According to DFT-r2SCAN, the 12 O atoms (those within 4 Å of the defect) at an O vacancy (charge +2; the missing O was bonded to 2 Ga and 1 Zn; nearest metals Ga at 2.1 Å, Ga at 2.7 Å, Zn at 2.7 Å, Ga at 3.4 Å and Zn at 3.9 Å) in amorphous InGaZnO4 (cooled at 270 K/ps) (remark: not checked against measurements; a learned potential made the glass; without the cell's charged background, about 0.2 eV higher per unit of positive charge) has an average initial-state O 1s core-level binding energy shift relative to the same atoms in the defect-free structure of 0.23 eV.